DFT results

[r2SCAN with HSE06's shift] a-Ge₂₅In₁₈Te₅₇ (remark: a learned potential made the glass): refractive index at 1550 nm = 4.103
[r2SCAN with HSE06's shift] amorphous Sb37Ge27Te36 (remark: a learned potential made the glass): refractive index at 1550 nm = 5.198